{"formula": "4H-SiC covered by amorphous Ba0.7La0.3O1.15", "xc": "r²SCAN with hybrid band edges", "remark": "a learned potential made the glass; this method failed a lab check: barrier for electrons", "CBO (Ba0.7La0.3O1.15 relative to 4H-SiC) [eV]": -0.491}
{"formula": "Ni3Sn4(001) (C2/m) deposited on chromium nitride (100) (Fm-3m)", "xc": "r²SCAN+rVV10 with HSE06 band edges", "remark": "this method failed a lab check: a barrier's change between two metals on one substrate", "n-type barrier height [eV]": 0.313, "p-type barrier height [eV]": 1.31}
{"formula": "yttrium disilicide (10-10) (P6/mmm) deposited on calcium chloride (100) (Pnnm)", "xc": "r²SCAN+rVV10 with HSE06 band edges", "remark": "this method failed a lab check: a barrier's change between two metals on one substrate", "n-type barrier height [eV]": 2.95, "p-type barrier height [eV]": 4.10}
{"formula": "1L gallium selenide supported on tungsten(100)", "xc": "r²SCAN+rVV10 with HSE06 band edges", "remark": "the sheet didn't stay whole; this method failed a lab check: a barrier's change between two contacts, against spectra", "n-type barrier height [eV]": 1.62, "p-type barrier height [eV]": 1.36}